Q: What does PBEsol give for Fe substituting for Ge in chalcopyrite ZnGeAs2 (I-42d) (1 in 8) (remark: doubtful: the moment doesn't fit the electron count, so bands are partly filled on this k-mesh)?
A: The net magnetic moment of the simulation cell (spin only) is 1.839 μ_B and the maximum local spin moment is 1.658 μ_B.

Task: estimate the PBEsol result for Co6Pd2Ni (C2/m).
Answer: density of states within about 0.4 eV of the Fermi energy 1.079 states/eV per atom, spin polarisation in the vicinity of the Fermi level -64.93 % and maximum local spin moment 1.733 μ_B

Task: estimate the HSE06 result for the (010) face of LuSeO₃F (P2₁/m, #11) (10.3 Å film).
Answer: calculated E_g (direct) 5.346 eV

Q: What does HSE06 give for the (100) face of MnAuCs₂Br₆ (I4/mmm, #139) (7.7 Å film)?
A: The specific surface energy is 0.08 J m⁻².

Task: estimate the LDA result for a neutral Sn vacancy (next to 1 Ge and 3 Sn) in Sn3Ge2Si2 (P1) (28-atom cell, from the pure elements) (remark: doubtful: it includes the strain energy of another functional's geometry).
Answer: formation energy E_f 2.02 eV

Task: estimate the PBEsol result for Ru2CoNiAl4 (Cmmm).
Answer: mean atomic volume 12.4 A^3/atom

Q: What does HISS+SOC give for the (10-10) surface of SrTe (P63/mmc) (8.0 Å film)?
A: The ionization potential is 5.72 eV.

Task: estimate the v2-sregTM result for the (101̄0) face of GaIn₂As₂Sb (P3̄m1, #164) (10.2 Å film).
Answer: work function 4.09 eV